Computed values

slab model of the monoclinic Hf0.5Zr0.5O2 (001) surface (P21/c, free-standing, 6 cation layers), alternate-plane Hf/Zr ordering, 1×2 lateral supercell, bare surfaces by one-shot HSE06 on r²SCAN+rVV10 orbitals and geometries (remark: not checked against measurements; the k-mesh can miss a band edge) → bulk-referenced electron affinity (average of the two surfaces) 3.21 eV
a free-standing (001) film of 3 cation layers cut from polar orthorhombic (Pca21) ZrO2, polar axis c, with 1 × (OH⁻ added on the positive face and H⁺ added on the negative face) per 27 Å² cell by one-shot HSE06 on r²SCAN+rVV10 orbitals and geometries (remark: not checked against measurements; sensitive to the arrangement of H; the k-mesh can miss a band edge) → bulk-referenced electron affinity (positive polarization face) 2.03 eV, electron affinity (EA) based on the bulk conduction band edge, on the face with negative polarisation charge 2.27 eV
theta-Al2O3 (100) slab model (space group C2/m, 6 cation layers, no substrate), hkl for a 11.8 × 2.9 × 5.6 Å cell, 2×1 in-plane cell, +2 HF per face per 33 Å² by one-shot HSE06 on r²SCAN+rVV10 orbitals and geometries (remark: not checked against measurements; sensitive to the arrangement of H; the k-mesh can miss a band edge) → bulk-referenced electron affinity (average of the two surfaces) 1.37 eV
slab model of the monoclinic HfO2 (110) surface (P21/c, free-standing, 8 cation layers), clean surface, 2×1 supercell by one-shot HSE06 on r²SCAN+rVV10 orbitals and geometries (remark: not checked against measurements; the k-mesh can miss a band edge) → bulk-referenced electron affinity (average of the two surfaces) 1.18 eV
a free-standing (100) film of 8 cation layers cut from anatase (I41/amd) TiO2, at +2% biaxial strain, bare by one-shot HSE06 on r²SCAN+rVV10 orbitals and geometries (remark: not checked against measurements; one-shot gaps come out too wide in this compound; the k-mesh can miss a band edge) → bulk-referenced electron affinity (average of the two surfaces) 4.02 eV